Q: What does detailed balance with unit sticking on optB88-vdW//rev-vdW-DF2 give for H2 on aluminum-terminated D0₂₃-structured ZrAl3(110) (remark: the same calculation in rev-vdW-DF2 missed its lab check on binding energies)?
A: The log10 k_des (s⁻¹) at 200 °C is 11.3, the log10 k_des (s⁻¹) at 300 °C is 11.3 and the log10 k_des (s⁻¹) at 400 °C is 11.2.

Task: estimate the detailed balance with unit sticking on RPBE//rev-vdW-DF2 result for AlH2(N(CH3)2) adsorbed on Al/Cu-terminated θ-CuAl2(101) (remark: the same calculation in rev-vdW-DF2 missed its lab check on binding energies).
Answer: log10 k_des (s⁻¹) at 200 °C 7.5, log10 k_des (s⁻¹) at 300 °C 9.2 and log10 k_des (s⁻¹) at 400 °C 10.5

Task: estimate the detailed balance with unit sticking on optB88-vdW//rev-vdW-DF2 result for Al(C5H7O2)I2 adsorbed on Al-terminated NiAl(100) (acac: acetylacetonate) (remark: the same calculation in rev-vdW-DF2 missed its lab check on binding energies).
Answer: log10 k_des (s⁻¹) at 200 °C -21.7, log10 k_des (s⁻¹) at 300 °C -14.6 and log10 k_des (s⁻¹) at 400 °C -9.6

Q: What does detailed balance with unit sticking on r2SCAN+rVV10//rev-vdW-DF2 give for Al(CH3CH(CH2)CH3)3 adsorbed on Al/Cu-terminated η2-CuAl(001) (axes b < c < a) (remark: the same calculation in rev-vdW-DF2 missed its lab check on binding energies; a pose with a barely broken bond is lower; some starts fell apart, so it may be short-lived)?
A: The log10 k_des (s⁻¹) at 200 °C is 1.3, the log10 k_des (s⁻¹) at 300 °C is 4.4 and the log10 k_des (s⁻¹) at 400 °C is 6.4.

Task: estimate the detailed balance with unit sticking on r2SCAN+rVV10//rev-vdW-DF2 result for MeCpH adsorbed on Rh(100) (MeCpH: 1-methylcyclopentadiene) (remark: the same calculation in rev-vdW-DF2 missed its lab check on binding energies).
Answer: log10 k_des (s⁻¹) at 200 °C -14.4, log10 k_des (s⁻¹) at 300 °C -8.6 and log10 k_des (s⁻¹) at 400 °C -4.7